{"compound": "tantalum disilicide (TaSi2)", "system": "(001) film, ~9 Å thick, outermost Ta replaced by Zr", "method": "GGA-PBE", "electronic density of states near the Fermi level (within about 0.2 eV) [states/eV per atom]": 0.562}
{"compound": "Li5Mg", "space_group": "P-62m", "system": "(10-10) face, 13.7-Å-thick slab", "method": "GGA-PBE", "electronic density of states near the Fermi level (within about 0.2 eV) [states/eV per atom]": 0.548}
{"compound": "Na2Au", "space_group": "I4/mcm", "method": "r²SCAN+D3(BJ)", "remark": "doubtful", "electronic density of states near the Fermi level (within about 0.2 eV) [states/eV per atom]": 0.305}
{"compound": "In", "system": "(001) film, about 11 Å thick", "method": "GGA-PBEsol", "electronic density of states near the Fermi level (within about 0.2 eV) [states/eV per atom]": 0.548}
{"compound": "Fe3Si", "space_group": "Fm-3m", "system": "(110) surface, 5.9 Å film", "method": "GGA-PBEsol", "remark": "doubtful", "electronic density of states near the Fermi level (within about 0.2 eV) [states/eV per atom]": 0.920, "spin polarisation near the Fermi level [%]": -35.77}
{"compound": "LaPdGa3", "space_group": "I-4m2", "system": "(100) face, 8.5-Å-thick slab", "method": "DFT-LDA", "electronic density of states near the Fermi level (within about 0.2 eV) [states/eV per atom]": 0.424}
{"compound": "WMoSi4", "space_group": "P21/m", "system": "(010) surface, 9.1 Å film", "method": "GGA-PBE", "electronic density of states near the Fermi level (within about 0.2 eV) [states/eV per atom]": 0.489}
{"compound": "platinum (Pt)", "system": "(001) film, ~10 Å thick, outermost Pt replaced by Rh", "method": "r²SCAN", "electronic density of states near the Fermi level (within about 0.2 eV) [states/eV per atom]": 1.952}
{"compound": "CaEu", "space_group": "P-6m2", "system": "(11-20) surface, 11.7 Å film", "method": "r²SCAN", "remark": "doubtful", "electronic density of states near the Fermi level (within about 0.2 eV) [states/eV per atom]": 0.957, "spin polarisation near the Fermi level [%]": 20.86}
{"compound": "ordered Sn0.5Ge0.5", "space_group": "Fmmm", "system": "(100) face, 11.0-Å-thick slab", "method": "r²SCAN+SOC", "remark": "doubtful", "electronic density of states near the Fermi level (within about 0.2 eV) [states/eV per atom]": 0.403}
{"compound": "hcp Cu", "space_group": "P63/mmc", "system": "(10-10) surface, 6.6 Å film", "method": "GGA-PBE", "electronic density of states near the Fermi level (within about 0.2 eV) [states/eV per atom]": 0.341}
{"compound": "tantalum mononitride (TaN)", "system": "(10-10) film, ~8 Å thick, outermost Ta replaced by Nb", "method": "revPBE", "electronic density of states near the Fermi level (within about 0.2 eV) [states/eV per atom]": 0.407}
{"compound": "In2PAs", "space_group": "R-3m", "method": "GGA-PBEsol", "electronic density of states near the Fermi level (within about 0.2 eV) [states/eV per atom]": 0.528, "Fermi-surface average of vF [10⁵ m/s]": 7.100}
{"compound": "dhcp aluminium", "system": "(10-10) face, 7.4-Å-thick slab", "method": "PBE+D3(BJ)", "remark": "doubtful", "electronic density of states near the Fermi level (within about 0.2 eV) [states/eV per atom]": 0.483}
{"compound": "tetragonal lanthanum carbide", "space_group": "I4/mmm", "method": "GGA-PBE", "electronic density of states near the Fermi level (within about 0.2 eV) [states/eV per atom]": 0.340, "Fermi-surface average of vF [10⁵ m/s]": 7.332}
{"compound": "purple plague (AuAl2)", "space_group": "Fm-3m", "system": "(110) surface, 10.7 Å film", "method": "GGA-PBEsol", "remark": "doubtful", "electronic density of states near the Fermi level (within about 0.2 eV) [states/eV per atom]": 0.344}
{"compound": "AlW2", "space_group": "Fmmm", "system": "(001) face, 6.5-Å-thick slab", "method": "BLYP", "electronic density of states near the Fermi level (within about 0.2 eV) [states/eV per atom]": 1.228}
{"compound": "AuCuSn2", "space_group": "Imm2", "system": "(010) face, 15.7-Å-thick slab", "method": "BLYP", "electronic density of states near the Fermi level (within about 0.2 eV) [states/eV per atom]": 0.443}
{"compound": "RuIr", "space_group": "P-6m2", "method": "rVV10", "electronic density of states near the Fermi level (within about 0.2 eV) [states/eV per atom]": 0.965, "Fermi-surface average of vF [10⁵ m/s]": 5.110}
{"compound": "Fe4Co", "space_group": "C2/c", "system": "(001) surface, 8.8 Å film", "method": "GGA-PBEsol", "remark": "doubtful", "electronic density of states near the Fermi level (within about 0.2 eV) [states/eV per atom]": 1.806}
{"compound": "CeCo2Si2", "space_group": "I4/mmm", "system": "(100) face, 3.9-Å-thick slab", "method": "GGA-PBEsol", "remark": "doubtful", "electronic density of states near the Fermi level (within about 0.2 eV) [states/eV per atom]": 0.507}
{"compound": "HfVN2", "space_group": "P-6m2", "system": "(11-20) surface, 5.3 Å film", "method": "DFT-LDA", "electronic density of states near the Fermi level (within about 0.2 eV) [states/eV per atom]": 0.512}
{"compound": "ordered NiGe0.5Si0.5", "space_group": "P21", "system": "(100) face, 4.7-Å-thick slab", "method": "revPBE", "electronic density of states near the Fermi level (within about 0.2 eV) [states/eV per atom]": 0.409}
{"compound": "MgCuSe2", "space_group": "Pmn21", "method": "DFT-LDA", "electronic density of states near the Fermi level (within about 0.2 eV) [states/eV per atom]": 0.631}